The complex formed by Mg incorporated on the Al sublattice and Zr incorporated on the Al sublattice in sapphire (aluminum oxide) (charge +1, spin 1/2, about C1 symmetry, nucleus: O with 4 Al at 1.89 to 2.07 Å, 2.37 Å from the atom with the most spin) was studied in HSE06, where its site-projected net spin of p character (PAW sphere) equals 0.257 electrons.